Computed values

Formula & Symmetry & System & Method & Remark & Result \\
\hline
ScZrInGa intermetallic & P4mm, No. 99 & - & r²SCAN & - & N(E) within ~0.2 eV of E$_F$ 0.898 states/eV per atom; direction-averaged Drude plasma frequency 3.950 eV; intraband plasma energy for polarisation parallel to the basal plane 4.420 eV; ħω_p,c 2.781 eV; ⟨ρλ⟩ (orientational average) 13.58 10⁻¹⁶ Ω m²; basal-plane ρλ 11.01 10⁻¹⁶ Ω m² \\
RhNi$_2$Zn$_3$ intermetallic & P4/mmm, No. 123 & - & PBEsol & - & formation enthalpy -0.31 eV/atom \\
GaBrI$_2$ & Cm, No. 8 & - & LDA & - & electron effective mass m* 0.38 mₑ \\
Ba3P2O8 & R-3m & +6.75% shear strain between [1-100] and [11-20] & HISS & - & theoretical E$_g$ (direct) 7.905 eV \\
barium gallium tantalum oxide (Ba$_2$GaTaO$_6$) & Fm-3m, No. 225 & - & GW (G₀W₀@HSE06) & - & theoretical E$_g$ (direct) 6.074 eV \\
Rb$_2$ZnGeSe$_4$ & I-42m, No. 121 & under biaxial strain of -2% in the (100) plane & LDA & - & strain energy 4.970 meV/atom; mean in-plane stress σ$_∥$ (positive = tensile) -1.539 GPa \\
3R-MoSSe & R3m, No. 160 & at 6 GPa & rev-vdW-DF2 & - & frequency of the lowest Γ-point optical mode (negative values denote imaginary frequencies) 213.7 cm⁻¹ \\
niobium titanium antimonide (NbTiSb) & P4/nmm, No. 129 & - & HSE06 & - & theoretical VBM–CBM gap 0.00 eV \\
CaC$_2$-III & - & - & DD-r2SCANH & - & theoretical VBM–CBM gap 4.28 eV \\
rubidium lanthanum indium bromide (RbLaIn$_2$Br$_6$) & R3, No. 146 & - & r2SCAN+SOC & doubtful: it includes the strain energy of another functional's geometry & formation enthalpy -1.70 eV/atom \\
Be$_2$SiGeP$_3$Sb & P1, No. 1 & - & PBEsol & doubtful: the gap is so narrow that the bands may be inverted & directionally averaged hole effective mass (harmonic mean) 0.227 mₑ \\
TiMo$_6$Ga intermetallic & Amm2, No. 38 & - & HSE03+SOC & doubtful: the average over energy may be far from the value at the Fermi level itself, and can even change the other way & N(E) within ~0.2 eV of E$_F$ 0.673 states/eV per atom \\
CaMgPt2Al & I-4m2 & - & r²SCAN & - & atomic volume 19.5 Å^3/atom \\
HfZrSnSe6 & R3 & - & PET-MAD-S 1.6 (machine-learned potential) & doubtful: it includes the strain energy of another functional's geometry & formation enthalpy -1.14 eV/atom \\
cadmium magnesium selenide (Cd$_3$Mg$_2$Se$_5$) & R3m, No. 160 & +3.6% shear, axes [1-100] and [11-20] & PET-OMat-S+D3(BJ) (machine-learned potential) & - & strain energy 1.900 meV/atom; shearing stress (τ) 0.610 GPa \\
Heusler Co$_2$MnSb & Fm-3m, No. 225 & at 1.5 GPa & r2SCAN+rVV10 & - & N(E) within ~0.2 eV of E$_F$ 0.193 states/eV per atom; mean Fermi velocity ⟨v$_F$⟩ 8.284 10⁵ m/s; near-E$_F$ spin polarization 99.86 %; maximum local spin moment 3.629 μ_B \\
MgBeGe$_2$P$_4$ & I-4, No. 82 & cell parameters taken from MgBeSi$_2$P$_4$ & PBEsol & doubtful & ε(0) 12.2 \\
zirconium tungsten molybdenum nitride (Zr$_2$WMo$_3$N$_6$) & P312, No. 149 & - & PBEsol & - & formation enthalpy -0.89 eV/atom \\
Sc$_2$Ru$_3$Ga intermetallic & Cmmm, No. 65 & - & r²SCAN & - & atomic volume 15.3 Å^3/atom \\
lanthanum platinum germanide (LaPt$_2$Ge$_2$) & I4/mmm, No. 139 & cell parameters taken from LaFe$_2$Ge$_2$ & PBEsol & without LO-TO splitting & highest optical phonon frequency at Γ 325 cm⁻¹ \\
Ti$_3$Rh$_5$ intermetallic & P4/mmm, No. 123 & - & HSE06 & - & theoretical VBM–CBM gap 0.00 eV \\
Ge$_4$PbC$_3$ & P3m1, No. 156 & - & LDA & - & N(E) within ~0.2 eV of E$_F$ 0.226 states/eV per atom; VRH shear modulus G 63.31 GPa; Young's modulus E in the Hill approximation 159.9 GPa; elastic tensor component C$_{11}$ 192.8 GPa; elastic tensor component C$_{12}$ 90.69 GPa; elastic tensor component C$_{13}$ 39.46 GPa \\
GaAl$_3$As$_3$P & Pmm2, No. 25 & - & r²SCAN & without LO-TO splitting & highest optical phonon frequency at Γ 433 cm⁻¹ \\
Rb$_2$KInI$_2$Br$_2$ & P2/m, No. 10 & - & PBEsol & - & polycrystalline transverse sound velocity 1.300 km s⁻¹; θ$_D$ from elastic constants 125.0 K \\